| Compound | Space group | Theory | Formation enthalpy [eV/atom] |
|---|---|---|---|
| PdNpCl6 | C2/m, monoclinic | r2SCAN+rVV10 | -1.59 |
| FrK3H4 | I4/mmm, tetragonal | r2SCAN+rVV10 | -0.25 |
| Sr3Ca2Au | Immm | r²SCAN | -0.26 |
| La3Y2Pd2 | C2/m, monoclinic | r²SCAN | -0.48 |
| Ta14WMo | P4/mmm, tetragonal | r²SCAN | -0.03 |
| CaPbCdCl6 | P-31c, trigonal | r2SCAN+rVV10 | -1.87 |
| Sr2HfNbO6 | C2/m | r²SCAN | -3.33 |
| ZrV2Te6 | C2/m | r2SCAN+rVV10 | -0.63 |
| CsRbCdF4 | I4mm, tetragonal | r²SCAN | -2.77 |
| YGa6Al | P4/mmm, tetragonal | r²SCAN | -0.17 |
| Tl2CaBr8 | C2/m, monoclinic | r2SCAN+rVV10 | -1.00 |
| CrFeP2 | Pmn2_1, orthorhombic | r²SCAN | -0.46 |
| Li6ReO6 | P-1, triclinic | r²SCAN | -2.07 |
| Tl2AgPaTe4 | P2/m, monoclinic | r2SCAN+rVV10 | -0.54 |
| strontium aluminosilicate (SrAl2Si2O8) | P-3c1, trigonal | r²SCAN | -3.26 |
| Na2PuO2Cl4 | C2/m, monoclinic | r²SCAN | -2.13 |
| Mg4Ni5Sb4 | R3m, rhombohedral | r²SCAN | -0.38 |
| MgIrPtZn | F-43m, cubic | r²SCAN | -0.52 |
| Na6Be2O5 | P4_2/mnm, tetragonal | r²SCAN | -1.92 |
| Fe2GeP | P21/c | r²SCAN | -0.17 |
| Ba8RhN2 | C2/m | r2SCAN+rVV10 | -0.35 |
| Sr2In17 | R-3m, rhombohedral | r²SCAN | -0.18 |
| Ba2SrTcO6 | P21/c | r²SCAN | -2.58 |
| Y5Mg3 | P4/mmm, tetragonal | r²SCAN | -0.07 |